Within ωB97M-V/SMD//B3LYP-D4, the cleavage of the Ge-O bond in the Ge model cluster GeH2(GeH3)-OH by aqueous H3PO4 (3 additional explicit water molecules, 1 M etchant, associative mechanism) (remark: this method missed its lab check) is found to have a gas-phase ΔE_el part of the activation Gibbs energy at 25 °C of -52.9 kJ mol⁻¹, a ΔΔG‡_solv (continuum model, 25 °C) of 44.6 kJ mol⁻¹, a zero-point vibrational energy (ZPVE) contribution to the Gibbs energy of activation at 25 °C of 2.2 kJ mol⁻¹, a thermal enthalpy term ΔH‡_therm of the Gibbs energy of activation at 25 °C of -0.4 kJ mol⁻¹ and an entropy term (-TΔS) of the free energy barrier at 25 °C of 54.2 kJ mol⁻¹. Within ωB97M-V/SMD//B3LYP-D4, the second transition state for Si-N bond cleavage in the silicon nitride cluster model Si(NHSiH3)2(OH)-NHSiH3 by HF in water (3 further explicit waters, etchant at 1 mol/L, associative path; at this point: Si-N breaks) is found to have a Wiberg bond index (WBI) for the Si-N bond to the departing group of 0.17, a q_IAO(central Si) of 1.84 e and an IAO partial charge of the leaving nitrogen atom of -1.00 e. A C–C defect pair (C_S–C_S) in molybdenite (molybdenum disulphide) (P6_3/mmc) (2H polytype, experimental lattice constants, charge state 0) was studied in r2SCAN, where its average Bader charge of 3 Mo atoms 1.8 Å from the defect center equals 1.39 e and its average Bader charge of 12 S atoms 3.5 Å from the defect center equals -0.65 e. Within PBEsol, TaN (P-6m2) (WC-type structure, in shear on (0001) along [2-1-10], other stresses relaxed) (remark: not checked against measurements; in r2SCAN an instability sets in before the peak) is found to have an engineering shear strain at peak shear stress of 24.5 %. tetragonal (P42/nmc) HfO2 with Co on 9.38% of the cation sites and compensating vacancies on 4.69% of the O sites (stress-free, one quasi-random Hf29Co3O61 cell) was studied in LDA (remark: not checked against measurements; the tetragonal cell is distorted, and is tetragonal only on average), where its theoretical electronic band gap (counting any defect levels) equals 0.12 eV. Within PBEsol + harmonic transition-state theory on rescaled r2SCAN geometries and vibrations, O migration by the interstitial mechanism in RhSi (Pnma) (in the fastest direction, along [010], under 1 bar of O2, as if the solution stayed dilute and no compound formed) (remark: not checked against measurements; rough, as the barrier is comparable to kT) is found to have a common logarithm of the permeability coefficient in atoms per metre per second at 100 °C of 10.7, a common logarithm of the permeability coefficient in atoms per metre per second at 400 °C of 13.7 and a common logarithm of the permeability coefficient in atoms per metre per second at 800 °C of 15.2. Within ωB97M(2) with measured sublimation enthalpies and rev-vdW-DF2's formation energy of the solid, the reaction 2 TaI5(g) + 11 [Al(CH3)2Cl]2(g) → Ta2Al(s) + 10 Al(CH3)2I(g) + 11 Al(CH3)Cl2(g) + 13 CH3(g) (remark: the same calculation in ωB97M-V missed its lab check) is found to have a 298 K reaction enthalpy of 33.99 eV. cyclo[C(C)CCHCHCH](ads) on Rh(111) was studied in rev-vdW-DF2, where its net QTAIM charge on the adsorbate equals -0.55 e, its adsorbate-induced work function change, one adsorbate per 1.01 nm² equals -0.51 eV and its harmonic ν_max of the adsorbate equals 3133 cm^-1. Within ωB97M-V//r2SCAN+rVV10, the reaction O-H* + SiH(NMe2)3 → O-SiH(NMe2)2* + HNMe2 (first ligand exchange) on monoclinic ZrO2(-111) with a bridging hydroxyl coverage of 4.5 OH/nm² (surface cell area 1.33 nm²) (remark: r2SCAN+rVV10 missed its lab check on barriers; a more strongly bound state lies off this path) is found to have an E_a (relative to the adsorbed state) of 0.52 eV. Ge on Si's site next to interstitial Cl in diamond cubic Si (Fd-3m) (charge +1, C1 symmetry, local vibrational mode: the only one, an asymmetric Si-Cl-Si stretch) was studied in r2SCAN (remark: may depend on the cell's size and k-points), where its fraction of the mode's kinetic energy on a Si atom 2.14 Å from the defect's Cl atom (larger fraction of 2 such atoms) equals 0.15, its fraction of the mode's kinetic energy on a Si atom 2.14 Å from the defect's Cl atom (smaller fraction of 2 such atoms) equals 0.15, its KE(defect Cl)/KE(mode) equals 0.13, its mode kinetic energy fraction on the larger contributor of 2 nearby Si atoms equals 0.12 and its squared amplitude of the normalized mass-weighted eigenvector on a nearby Si atom (smaller value of 2 such atoms) equals 0.11. the reactant complex of the gas-phase reaction Al(CH3CH(CH3)O)(CH3)2 + cyclo[OSiH2OSiH2OSiH2OSiH2] → Al(OSiH2OSiH2OSiH2OSiH2CH3)(CH3CH(CH3)O)(CH3) (singlet; second reactant: a molecular model of a siloxane ring of four Si; surface modeled: silica) was studied in ωB97X-D3(BJ), where its scissile Al–C bond distance equals 1.95 Å, its bond order (Mayer) of the Al–C bond broken on going from reactants to products equals 1.15, its scissile Si–O bond distance equals 1.67 Å, its bond order (Mayer) of the Si–O bond broken on going from reactants to products equals 0.98, its separation of the aluminum and oxygen atoms between which the reaction forms a bond equals 1.89 Å and its Al-O MBO (bond formed on reaction) equals 0.55. An O atom (bonded to 3 Ga; 2.79 Å from the defect) at an O vacancy (charge 0; the missing O was bonded to 3 Ga; nearest metals Ga at 1.4 Å, Ga at 1.6 Å, Ga at 2.1 Å, Ga at 2.8 Å and Ga at 3.4 Å) in amorphous 1:4:1 indium-gallium-zinc oxide was studied in LAK on r2SCAN geometries (remark: such values missed their lab check; a learned potential made the glass), where its ¹⁷O NMR quadrupolar coupling parameter C_Q equals 5.78 MHz. The reaction C5H13O2Si* + H2 → C5H14O2Si + H* at a full inhibitor layer of trimethoxy(propyl)silane (bound by Si(nPr)(OMe)3 + H* → SiC5H13O2* + CH4O; 2.5 per nm²) on OH-terminated amorphous HfO2 (6.7 OH nm⁻²) (1.19 nm² surface unit cell) was studied in optB88-vdW//r2SCAN+rVV10 (remark: r2SCAN+rVV10 missed its lab check on layers' densities and losses; a higher saddle may lie on the way; one patch of a glass that a learned potential made; the reference surface relaxed to a lower form), where its activation energy E_a referenced to the adsorbed state equals 2.13 eV and its ΔE_TS (vs. separated reactants) equals 2.06 eV. polar orthorhombic (Pca21) ZrO2 with Y on 6.25% of the cation sites and compensating vacancies on 1.56% of the O sites ((111) film at 0% biaxial strain, one quasi-random Zr30Y2O63 cell, single domain, axis 1 the long one and 3 along the polarization as counted from fluorite) was studied in PBEsol (remark: not checked against measurements), where its clamped-film piezoelectric coefficient d33,f along the film normal equals -1.57 pm/V. A C atom (in C8H10O2Ru; bonded to 2 H, C and Ru; one of 2 alike) of the adsorbed product of the step Ru(dmbd)(CO)3 → Ru(dmbd)(CO)2* + CO* (dmbd = 2,3-dimethylbutadiene) on Ru(0001)-p(2×2)-O (θ = 1/4, hcp sites) (θ = 0.99 nm⁻²) was studied in r2SCAN+rVV10 (remark: the product may have lower forms), where its minimum C–H bond length equals 1.08 Å, its max. C-H bond distance equals 1.09 Å, its bonded C–C distance equals 1.42 Å, its d(C–Ru) equals 2.19 Å and its height h above the top non-H atom of the adsorbate-free slab equals 3.1 Å. Mn on La's site in hexagonal La2O3 (P-3m1) (net spin 3 μB at charge +1 and 4 μB at charge 0, in a metastable form at charge 0) was studied in r2SCAN (remark: one charge is never the lowest (negative U); such values missed their lab check), where its Franck–Condon energy E_FC in final charge state +1, from the ground-state geometry of initial charge state 0 equals 1.29 eV, its S_HR in charge state +1, from the geometry of charge state 0 equals 33, its effective vibrational energy ħΩ of the charge +1 state along the +1/0 configuration coordinate equals 35 meV, its Franck–Condon energy E_FC in final charge state 0, from the ground-state geometry of initial charge state +1 equals 1.43 eV, its S_HR in charge state 0, from the geometry of charge state +1 equals 39 and its effective vibrational energy ħΩ of the charge 0 state along the +1/0 configuration coordinate equals 33 meV. A surface Ti atom (bonded to 2 H and 8 Si; level with the adsorbate-free surface's top heavy atom) beside intact adsorbed H2 on clean C54-TiSi2(001) (θ = 0.64 nm⁻²) was studied in r2SCAN+rVV10 (remark: the thin slab distorts; the surface is metastable, as it has a lower form), where its minimum Ti–H bond length equals 2.03 Å, its max. Ti-H bond distance equals 2.04 Å, its minimum Ti–Si bond length equals 2.53 Å and its max. Ti-Si bond distance equals 2.86 Å. Within HSE06, oxygen vacancy in amorphous In–Ga–Zn–O (In:Ga:Zn = 3:1:2) (168-atom cell, configuration 5) (remark: a learned potential made the glass; not checked against measurements; the RPA puts such levels lower in energy) is found to have a (+2/0) charge transition level below the conduction band minimum, between the most stable site of each charge state of -0.25 eV. A Hf vacancy (V_Hf) in zircon-type hafnium silicate (in the q = 0 charge state) was studied in r2SCAN, where its average Bader charge of 2 Hf atoms 3.6 Å from the defect center equals 2.72 e, its average Bader charge of 2 Si atoms 3.6 Å from the defect center equals 3.18 e and its atoms-in-molecules (AIM) charge of one hafnium atom 3.7 Å from the defect's center equals 2.71 e. Zr on Al's site in alpha-Al2O3 (R-3c) (charge -1, spin 1, about C3 symmetry, nucleus: O with 3 Al at 1.81 to 1.97 Å and 1 Zr at 2.23 Å, 2.23 Å from the atom with the most spin, mean of 3 alike) was studied in r2SCAN on HSE06 geometries (remark: in a test radical the isotropic part was over 25% off the all-electron value), where its ¹⁷O Fermi contact term equals -4.35 MHz and its ¹⁷O axial hyperfine parameter b with A∥ = a + 2b equals -1.00 MHz. the 4-cation-layer free-standing (100) slab of α-PbO2-structured GeO2 (Pbcn) (orientation given in the axes of a 4.3 × 5.3 × 4.8 Å cell, both faces clean) was studied in r2SCAN+rVV10 (remark: not checked against measurements; the k-mesh can miss a band edge), where its VBM depth below the mean vacuum level of the two faces equals 8.79 eV, its depth of the conduction band minimum below the vacuum level, averaged over both faces equals 6.32 eV and its theoretical electronic band gap (counting any surface states) equals 2.46 eV. BCl adsorbed on Co(0001) was studied in RPBE//rev-vdW-DF2 (remark: the same calculation in rev-vdW-DF2 missed its lab check), where its energy of formation from BH3(g), HCl(g) and H2(g) equals -1.61 eV. Within rev-vdW-DF2//r2SCAN+rVV10, the reaction AsH3(g) → AsH2* + H* (dissociative adsorption) at the two atoms of one dimer (bare Ge and bare Ge) on adsorbate-free Ge(001)-(2×1) (surface cell area 2.56 nm²) (remark: r2SCAN+rVV10 missed its lab check on barriers) is found to have an E_a (relative to the adsorbed state) of 0.72 eV, a relative energy of the transition state (zero = separated reactants) of 0.10 eV and an activation energy for the back reaction of 1.49 eV. Within scalar-relativistic LDA, the isolated neutral Mo–W diatomic system (lowest-energy electronic solution found, head-on encounter, energy as E_CM) (remark: not checked against measurements; lacks spin-orbit coupling, which matters here) is found to have a minimum internuclear distance at a collision energy of 1 eV of 1.577 Å, a minimum internuclear distance at a collision energy of 3 eV of 1.546 Å, a minimum internuclear distance at a collision energy of 10 eV of 1.467 Å, a minimum internuclear distance at a collision energy of 30 eV of 1.337 Å and a minimum internuclear distance at a collision energy of 100 eV of 1.138 Å.